We ran HSE06 on a substitutional Sr impurity at the Hf site paired with an O monovacancy (SrHf–VO) in polar orthorhombic HfO2 in Pca21 (charge +1, spin 1/2, on the O site with 3 Hf at a mean 2.10 Å, about C1 symmetry, nucleus: O with 3 Hf at 2.12 to 2.16 Å and 1 Sr at 2.72 Å, 2.66 Å from the atom with the most spin) (remark: this charge is never the stable one; the electron may be partly the host's own) and found that its principal component of A(¹⁷O) with the smallest absolute value is -2.10 MHz, its ¹⁷O HFC principal value A_ii (second largest in magnitude) is -2.29 MHz, its ¹⁷O HFC principal value A_ii (greatest in magnitude) is -13.0 MHz and its core contribution to the ¹⁷O Fermi contact term is 2.85 MHz.